Calculated properties

With DFT (r2SCAN), we obtain for a Zn atom (bonded to 4 O; 2.84 Å from the defect) at an O vacancy (charge +2; the missing O was bonded to 4 Zn; nearest metals Zn at 2.4 Å, Zn at 2.5 Å, Zn at 2.7 Å, Zn at 2.8 Å and Zn at 3.2 Å) in amorphous Ga-Zn-O with Ga:Zn = 1:2 (remark: not checked against measurements; a learned potential made the glass; without the cell's charged background, about 0.2 eV higher per unit of positive charge; with the core hole its sign may differ) an initial-state contribution to the Zn 1s binding energy shift from the average over Zn atoms in the defect-free film of 0.12 eV and an initial-state zinc 1s core-electron binding energy minus that of the same atom without the defect of 0.34 eV.